First-principles data

formula  symmetry  theory  remark  magnetization M [μ_B/atom]
AgSn2As3  Cc  r2SCAN+rVV10  -  0.00
V5GeSi2  Fmmm  DFT-r2SCAN  the magnetic order is undecided  0.00